Cl-modified Mo(110) (4.8 Cl nm⁻² added to the bare surface), recoil ejection of MoCl2 from the surface, kick along the outward normal to the group MoCl2 as a whole with ligands that it shared with its neighbours, which has 10 Mo-Mo and 4 Cl-Mo bonds to the surface and whose Mo lies 1.82 Å below the highest atom, 0.84 nm² cell at 0 K, one trajectory after a recoil of 9.885 eV
functional: r²SCAN molecular dynamics
Δz(MoCl<sub>2</sub>, t = 16.05 fs): 0.530 Å
Δz(MoCl<sub>2</sub>, t = 33.48 fs): 1.02 Å
Δz(MoCl<sub>2</sub>, t = 55.82 fs): 1.56 Å
Δz(MoCl<sub>2</sub>, t = 77.63 fs): 2.00 Å
Δz(MoCl<sub>2</sub>, t = 108.65 fs): 2.52 Å
Δz(MoCl<sub>2</sub>, t = 148.84 fs): 3.04 Å